An O atom (bonded to 2 In and 1 Ga; 3.62 Å from the defect) at interstitial H (charge -1; as a hydroxyl; nearest metals Zn at 2.4 Å, In at 2.7 Å, In at 2.8 Å, Zn at 2.9 Å and In at 2.9 Å) in low-density amorphous structure of InGaZnO4 at 4.75 grams per cubic centimetre was studied in r2SCAN meta-GGA (remark: not checked against measurements; a learned potential made the glass; metals trap two of the electrons, and in HSE06 such forms are almost never as stable as charge +1; includes a lasting rearrangement of the glass; without the cell's charged background, about 0.2 eV higher per unit of positive charge; with the core hole its sign may differ), where its initial-state O 1s core-level binding energy shift relative to the O average in the defect-free film equals 0.05 eV and its change in the atom's initial-state O 1s binding energy on introducing the defect equals -0.13 eV.